Calculated properties

r²SCAN with semicore states predicts that an O atom (bonded to 3 In and 1 Ga at 1.87 to 2.32 Å) in a-InGaZnO4 model prepared by cooling at 270 K/ps (quenched structure 8, no defects) (remark: such values missed their lab check; a learned potential made the glass) has a ¹⁷O C_Q of -2.73 MHz.